crystal; space group; system; method; remark; result
TiCuGeSi; P4/nmm; (100) surface, 3.6 Å film; r2SCAN+rVV10; -; DOS near EF (about ±0.2 eV) 0.435 states/eV per atom
elpasolite Cs2NaLaCl6; #225; K-on-Na substitution, substituted fraction x = 1/4; DFT-r2SCAN; -; energy of substitution 0.24 eV
Ag2Cu3Al8; #65; Pt-on-Ag substitution, substituted fraction x = 1/4; vdW-DF-C09; -; DOS near EF (about ±0.4 eV) 0.263 states/eV per atom
Ba4SrAu(010) surface; #11; t_film = 12.5 Å; MS0; -; calculated band gap Eg 0.00 eV
Hf3TaNb3C7; Cm; neutral Hf vacancy (site 3 of 3), 42-atom cell, from the pure elements; rev-vdW-DF2; doubtful: it includes the strain energy of another functional's geometry; formation energy 7.06 eV
Y2CoPtC; #123; Ni-on-Co substitution, substituted fraction x = 1/6; DFT-r2SCAN; -; "unit-cell parameter a 4.956 Å; cell parameter along the c axis 3.569 Å; avg. dopant–NN distance (2 neighbors) 1.803 Å; ΔV_atom/V_atom 0.171 %"
chalcopyrite CuGaS2; -; Na-on-Ga substitution, substituted fraction x = 1/8; DFT (LDA); doubtful: it includes the strain energy of another functional's geometry; energy of substitution 1.22 eV
BaZnSn2(001) surface; #63; t_film = 4.7 Å; HSE12s; doubtful: it includes the strain energy of another functional's geometry; γ_surf 0.60 J m⁻²
Ta3W2Fe; #123; Al-on-Fe substitution, substituted fraction x = 1/4; DFT-PBEsol; -; energy of substitution 0.29 eV
Cs3AuO; #194; N-on-O substitution, substituted fraction x = 1/6; DFT-HSE06; -; "calculated largest Eg near the Fermi energy 1.342 eV; calculated E_LUMO − E_HOMO 1.342 eV; cell spin magnetic moment 1 μ_B; largest atomic spin magnetic moment 0.941 μ_B"
Na2ScSbSe3S; #6; -; DFT-PBEsol; -; mean atomic volume 23.3 Å^3/atom
Mg5Si3; #140; -; HISS; -; DOS near EF (about ±0.4 eV) 0.256 states/eV per atom